{"compound": "ordered Ge₀.₂₅Si₀.₇₅", "space_group": "#115", "system": "Ta atom occupying a Si lattice site, ordered alloy, host site 2g (neighbors: 2 × Si, 2 × Ge, ⟨d⟩ = 2.38 Å)", "method": "DD-RSH-CAM", "remark": "this method missed its lab check", "highest stable charge state [e]": 1, "lowest stable charge state [e]": -1}
{"compound": "bromellite (BeO)", "system": "P atom occupying a Be lattice site", "method": "DD-RSH-CAM", "highest stable charge state [e]": 3, "lowest stable charge state [e]": -3}